Crystal  Space group  Case  Method  Remark  Result  lab value
RuSi (ruthenium monosilicide)  Pm$\bar{3}$m, no. 221  freestanding 0.43-nm-diameter nanowire oriented along the [111] direction, 6 atoms/cell, cell formula Ru$_{3}$Si$_{3}$  PBEsol on rescaled r2SCAN geometries  not checked against measurements  excess energy over the bulk crystal (0 K) 1.887 eV/atom; excess energy per nominal surface area (0 K) 2.65 J/m²  -
α-quartz silica  -  interstitial B (B$_\text{i}$), global-minimum configuration found for each charge state  HSE06  not checked against measurements  change in formation energy at a hydrostatic volume change of -1.5% (charge -1, Fermi level at the valence band top) 88 meV; change in formation energy at a hydrostatic volume change of +1.5% (charge -1, Fermi level at the valence band top) -82 meV; change in formation energy at -2% biaxial strain in the (001) plane (charge -1, Fermi level at the valence band top) 274 meV; change in formation energy at +2% biaxial strain in the (001) plane (charge -1, Fermi level at the valence band top) -237 meV; change in formation energy at -1% strain under uniaxial stress along [100] in the most favourable orientation (charge -1, Fermi level at the valence band top) 40 meV; change in formation energy at +1% strain under uniaxial stress along [100] in the most favourable orientation (charge -1, Fermi level at the valence band top) -102 meV  -
V$_{5}$SiB$_{2}$  I4/mcm, no. 140  r2SCAN-relaxed structure  LAK + Boltzmann transport with a constant relaxation time  the same calculation in r2SCAN missed its lab check on Hall coefficients for a constant mean free path  ordinary weak-field Hall coefficient at 295 K (negative if electron-like) (field along a) 4.34 ×10⁻¹⁰ m³/C; ordinary weak-field Hall coefficient at 295 K (negative if electron-like) (field along c) 7.88 ×10⁻¹⁰ m³/C; ordinary weak-field Hall coefficient at 295 K (negative if electron-like) (averaged over directions) 5.52 ×10⁻¹⁰ m³/C  -
Pd$_{3}$LaS$_{4}$  Pm$\bar{3}$n, no. 223  r2SCAN-relaxed structure  r2SCAN + SOC  -  product ρλ of resistivity and mean free path (constant mean free path) 30.2 ×10⁻¹⁶ Ω m²  -
Ge (germanium)  -  substitutional Au impurity (Au$_\text{Ge}$), net magnetization 0 μB (q = +1), 1 μB (q = 0)  r²SCAN  the spin is unsure; depends on the cell's size; this method missed its lab check  transition level above valence band (+1/0) 0.05 eV; transition level below conduction band (+1/0) 0.39 eV  Ge (Fd-3m): defect level above the valence band = 0.05 eV (for Au, donor, substitutional), defect level below the conduction band = 0.62 eV (for Au, 300 K, donor)
the aqueous reaction Si(OH)3(CH3) + H2O2 → Si(OH)3(OCH3) + H2O  -  undissociated molecules at 1 mol/L in pure water, no explicit solvent  LC-ωPBE-D3(BJ)/SMD//B3LYP-D4  checked against only a few measurements  Gibbs energy of reaction at 25 °C -325.4 kJ/mol  -
amorphous Ga-Zn oxide (Ga:Zn = 1:5)  -  Zn atom (bonded to 4 O; 3.20 Å from the defect) at an O vacancy holding two H (charge 0; as two H on metals; the missing O was bonded to 2 Ga and 1 Zn; nearest metals Ga at 1.7 Å, Zn at 1.9 Å, Ga at 2.9 Å, Zn at 3.4 Å and Zn at 3.6 Å)  r²SCAN  such values missed their lab check; a learned potential made the glass; includes a lasting rearrangement of the glass; the sign means little, as η is near 1  quadrupole coupling C_Q of ⁶⁷Zn 17.0 MHz; field-gradient asymmetry η 0.90  -
low-density non-crystalline InGaZnO$_{4}$ (mass density 5.53 g/cm³)  -  O atom (bonded to 3 In and 1 Ga; 2.92 Å from the defect) at an O vacancy (charge 0; the missing O was bonded to 2 In and 1 Ga; nearest metals In at 1.5 Å, Ga at 1.7 Å, In at 2.5 Å, Zn at 3.2 Å and In at 3.5 Å)  LAK on r2SCAN geometries  such values missed their lab check; a learned potential made the glass  quadrupole coupling C_Q of ¹⁷O 3.82 MHz  -